Computed values

We ran HSE06 hybrid DFT on Pb2FeNbO6 (Fm-3m) (remark: not the ground state; doubtful: two programs disagree under PBEsol) and found that its avg. NN distance rNN is 2.149 Å and its a-axis lattice constant is 7.980 Å.